DFT results

TaVCo10Cu4 (Cmmm) by r²SCAN (remark: doubtful) -> average nearest-neighbor distance around Ta (CN = 12) 2.556 Å
orthorhombic Ta₃NbNi₄Pt₄ (Pmm2, No. 25) by PBEsol -> average nearest-neighbor distance around Ta (CN = 12) 2.730 Å
orthorhombic Hf₂TaIr₅ (Pbam, No. 55) by r²SCAN -> average nearest-neighbor distance around Ta (CN = 12) 2.854 Å
TaMo5Pt10 (Immm) by r²SCAN -> average nearest-neighbor distance around Ta (CN = 12) 2.783 Å